Computed values

formula & symmetry & case & theory & remark & ΔEf [eV] \\
\hline
cobalt aluminide & Pm-3m, No. 221 & neutral Va_Al center, referenced to elemental Al & PBEsol on rescaled r²SCAN geometries & not checked against measurements; run without spin, though r2SCAN would give the crystal moments & 3.2 \\
Nb2N & P-31m & neutral Nb vacancy, removed Nb referred to the pure element & r²SCAN+rVV10 on rescaled r²SCAN geometries & not checked against measurements & 3.1 \\
titanium trialuminide & I4/mmm, No. 139 & neutral Va_Ti center, referenced to elemental Ti & PBEsol on rescaled r²SCAN geometries & not checked against measurements & 2.6 \\
TiAlN2 & I4_1/amd, No. 141 & neutral Va_N center, referenced to elemental N & RPBE on rescaled r²SCAN geometries & not checked against measurements & 3.1 \\